First-principles data

## ordered Ga0.2Al0.8As0.4Sb0.6 (#119), (001) biaxial strain, ε = -0.5%
AK13 results
mean electron effective mass: 0.27 electron masses

## C10H10F6IN2P (C2/m), -1.5% biaxial strain in the (100) plane, other dimensions held
r2SCAN+D3(BJ) results
remark: doubtful
mean electron effective mass: 2.31 electron masses

## BePb3S4 (#121)
r2SCAN meta-GGA results
mean electron effective mass: 0.88 electron masses

## C18H10Cl2 (#2), pressure: 3 GPa
HISS results
remark: doubtful
mean electron effective mass: 3.36 electron masses

## C7H7ClO4 (P-1), at 2 GPa
mBJ results
remark: doubtful
mean electron effective mass: 6.55 electron masses

## Y2GeO5 (yttrium oxyorthogermanate) (#15)
DFT (PBEsol) results
mean electron effective mass: 0.46 electron masses

## AgLiPb2S3 (#8), keeping the NaLiPb2S3 lattice
HSE06 hybrid DFT results
mean electron effective mass: 0.38 electron masses

## Al3As3In4P4 (#160), pressure: 0.5 GPa
DFT (PBEsol) results
mean electron effective mass: 0.08 electron masses